Computed values

Calculations on Sc6GeTe5 [C2/m, no. 12] with DFT (r2SCAN) yield an average interband contribution to Im(ε) in the 800–2500 nm range of 14.
Calculations on the Ti-Ta-Nb compound TiTa2Nb [P4/mmm, no. 123] with DFT (r2SCAN) yield a net magnetization of 0.00 μB/atom.
Calculations on the Ta-W-Mo compound Ta2W3Mo4 [P-3m1, no. 164] with DFT (r2SCAN) yield a calculated E_gap with SO coupling of 0.00 eV.
With DFT (r2SCAN), we obtain for SrAlB3O7 [Cmme, no. 67] a density of states effective mass for electrons of 0.80 m₀, a Nc at 300 K of 1.8e+19 per cm³, a splitting between the lowest and second-lowest conduction bands of 0.53 eV, a hole effective mass of 1.9 m₀, a hole DOS mass mdh of 3.0 m₀ and a 300 K effective density of valence-band states NV of 1.3e+20 per cm³.
Calculations on K2TaO3F [I4mm, no. 107] with DFT (r2SCAN) yield an energy separation ΔE to the next valence band of 0.61 eV.
With r2SCAN+U, we obtain for CoGeIrO6 [P-31c, no. 163] an average QTAIM atomic volume of Co of 9.2 Å³, an average QTAIM atomic volume of Ge of 6.1 Å³, an average QTAIM atomic volume of Ir of 10.7 Å³ and an average QTAIM atomic volume of O of 11.3 Å³.
With DFT (r2SCAN), we obtain for CaNiIO6 [P312, no. 149] a magnetisation μ0M of 0.10 T.
With r2SCAN+rVV10, we obtain for barium selenide (Ba2Se3) [Cmc21, no. 36] an E above hull of 85 meV/atom, a cohesive energy of the solid of 4.37 eV per atom and a density of 5.20 g/cm3.
Calculations on bismuth scandium oxide [Pnma, no. 62] with DFT (r2SCAN) yield a calculated minimum direct band gap with spin-orbit coupling of 3.08 eV.
With hybrid DFT (HSE06), we obtain for C16H13NO2 [P-1] a calculated band gap of 4.38 eV.
Calculations on NaNpP2O7 [C2, no. 5] with DFT (r2SCAN) yield a mean atomic volume of 14.0 A^3/atom.
With DFT (r2SCAN), we obtain for CuPSe3 [P42/mnm] a density of states effective mass for electrons of 3.0 m₀, a Nc at 300 K of 1.3e+20 per cm³, a splitting between the lowest and second-lowest conduction bands of 0.00 eV, a hole effective mass of 1.6 m₀, a hole DOS mass mdh of 3.8 m₀ and a 300 K effective density of valence-band states NV of 1.8e+20 per cm³.
With DFT (r2SCAN), we obtain for yttrium scandium zirconium nitride (YSc2ZrN4) [P2/m, no. 10] an Im ε_inter at ħω = 3 eV of 4.3 and an Im ε_inter at ħω = 5 eV of 5.1.
With DFT (r2SCAN), we obtain for titanium nickel phosphide (TiNi5P) [P4/mmm, no. 123] an Im ε_inter at ħω = 3 eV of 16 and an Im ε_inter at ħω = 5 eV of 7.6.
Calculations on LiScOS [P21/c, no. 14] with r2SCAN shifted to the HSE06 gap yield a long-wavelength limit of the optical refractive index n∞ of 2.14, an optical dielectric constant of 4.59, a refractive index n (λ = 589 nm) of 2.22, a birefringence Δn at long wavelengths of 0.079, a birefringence Δn at 589 nm of 0.089 and a Vd of 21.
Calculations on magnesium vanadium rhodium boride (Mg2VRh5B2) [P4/mbm, no. 127] with DFT (r2SCAN) (remark: metallic, and in good metals electrons carry most of the heat) yield a ratio of bulk to shear moduli (K/G) of 2.15, a longitudinal elastic wave velocity (vl) of 6.36 km s⁻¹, a S-wave velocity VS of 3.41 km s⁻¹, a mean sound speed of 3.80 km s⁻¹, a TD of 485 K and a glass limit of κ_lat of 1.3 W m⁻¹ K⁻¹.
Calculations on AgNTe2 [Cmmm, no. 65] with r2SCAN+rVV10 yield an elastic tensor component C11 of 92.0 GPa, an elastic tensor component C12 of 5.8 GPa, an elastic tensor component C13 of 1.3 GPa, an elastic tensor component C22 of 27.0 GPa, an elastic tensor component C23 of 6.5 GPa and an elastic tensor component C33 of 9.2 GPa.
With DFT (r2SCAN), we obtain for the Nb-Fe-Co compound NbFeCo2 [P4/mmm, no. 123] a compression modulus of 187 GPa.
With r2SCAN with spin–orbit coupling, we obtain for barium antimonide (Ba3Sb4) [Fdd2, no. 43] a spin splitting ΔEVB of 140 meV, a conduction-band spin splitting Δc of 8 meV and a conduction-band spin-splitting coefficient α of 0.31 eV Å.
With DFT (r2SCAN), we obtain for the La-Co-Sn compound La3CoSn7 [Amm2, no. 38] a compression modulus of 65 GPa.
With r2SCAN shifted to the HSE06 gap with spin–orbit coupling, we obtain for CdZnTe2 [P3m1] a long-wavelength limit of the optical refractive index n∞ of 2.69, an optical dielectric constant of 7.25, a refractive index n (λ = 589 nm) of 2.96, a birefringence Δn at long wavelengths of 0.047, a birefringence Δn at 589 nm of 0.089 and an optical absorption edge at 1 μm⁻¹ (direct transitions only) of 1.58 eV.
With DFT (r2SCAN), we obtain for the Ta-Au-Zn compound TaAuZn [P4/nmm, no. 129] a shear modulus μ of 45.6 GPa, a Young's modulus of 125 GPa, a Poisson coefficient of 0.37, a density of 15 g/cm3, a K of 158 GPa and a universal elastic anisotropy index of 0.74.
With DFT (r2SCAN), we obtain for the La-Mg-Cu compound La2Mg3Cu2 [C2/m, no. 12] a N(EF) of 0.50 per eV per atom.
Calculations on the 119Sn Mössbauer spectrum of tin antimonide (Sn3Sb4) [P-43m, no. 215] with r2SCAN+rVV10 yield a tin isomer shift referenced to SnO2 or CaSnO3 of 2.03 mm/s, a tin quadrupole splitting Δ of -0.10 mm/s, a principal component of the electric field gradient at the tin site of 1.24 ×10²¹ V/m² and an electric field gradient asymmetry η at the tin nucleus of 0.00.
Calculations on BaSe2 [C2/m] with r2SCAN+rVV10 yield an average partial charge on barium by Bader partitioning of 1.46 e and an average partial charge on selenium by Bader partitioning of -0.73 e.
With DFT (r2SCAN), we obtain for the Sr-Ni-Rh-Ga compound SrNiRhGa2 [I-4m2, no. 119] an average QTAIM atomic volume of Sr of 18.3 Å³, an average QTAIM atomic volume of Ni of 16.2 Å³, an average QTAIM atomic volume of Rh of 21.4 Å³ and an average QTAIM atomic volume of Ga of 18.6 Å³.
With r2SCAN with spin–orbit coupling, we obtain for RbCdBrCl2 [P4/mmm, no. 123] a spin splitting ΔEVB of 0.00 meV, a valence-band linear Rashba/Dresselhaus spin-splitting coefficient of 0.00 eV Å, a conduction-band spin splitting Δc of 0.00 meV and a conduction-band spin-splitting coefficient α of 0.00 eV Å.
Calculations on praseodymium chromium boride (PrCr2B6) [Immm, no. 71] with DFT (r2SCAN) yield a N(EF) of 0.33 per eV per atom.
Calculations on calcium iron silicide (CaFe2Si3) [Cmcm, no. 63] with DFT (r2SCAN) yield a N(EF) of 0.24 per eV per atom.
With DFT (r2SCAN), we obtain for the La-Sc-In compound LaSc2In2 [P4/mbm, no. 127] an Im ε_inter at ħω = 3 eV of 12 and an Im ε_inter at ħω = 5 eV of 10.
With r2SCAN+U, we obtain for thallium lead nickel fluoride (Tl3PbNi2F9) [P-3m1, no. 164] a magnitude of the spin contribution to the nickel magnetic moment in the presence of SOC of 1.73 Bohr magnetons.
With DFT (r2SCAN), we obtain for the Ba-Zn-Sn compound Ba3Zn2Sn2 [C2/m, no. 12] an ε1 at 633 nm of 4.5 and a dielectric loss factor ε″ at 633 nm wavelength of 14.